First-principles data

rVV10 predicts that Hg3As2BrCl (space group P1) has a volume of 30.3 Å³ per atom. r²SCAN+D4 gives CdHgZn2Se4 (space group Cm) (remark: doubtful: it includes the strain energy of another functional's geometry) a formation energy of -0.63 eV per atom. OFR2 gives Ti2SSe2Te (space group P3m1) (constrained to the Hf2SSe2Te lattice) a theoretical band gap of 0.00 eV. r2SCAN gives Mg2CuAlSe4 (space group I-42m) (+3% biaxial strain in the (100) plane, other dimensions held) a theoretical band gap of 1.65 eV. PBEsol predicts that VW3 (space group P4/mmm) (remark: without LO-TO splitting) has a highest zone-center phonon of 294 cm⁻¹. PBEsol gives Ca8Cd3Ag (space group P422) an elastic constant C33 of 36.07 GPa, an elastic constant C44 of 12.55 GPa, a Poisson's ratio (Hill average) of 0.330, a longitudinal speed of sound in a polycrystal of 3.600 km/s, a transverse speed of sound in a polycrystal of 1.816 km/s and an elastic Debye temperature of 191.4 K. rVV10 gives NbPt2S3Se3 (space group P3m1) a formation energy of -0.54 eV per atom. MACE-MPA-0 (machine-learned potential) predicts that AuAg3 (space group I4/mmm) (-3% isotropic strain within the (001) plane) (remark: without LO-TO splitting) has a highest zone-center phonon of 144 cm⁻¹.